Simulation summary

AlBr* → Al* + Br* on W(110)
functional: RPBE//rev-vdW-DF2
remark: an earlier saddle may be higher
activation barrier relative to the adsorbed reactant: 0.63 eV
ETS relative to the gas-phase reactant: -1.89 eV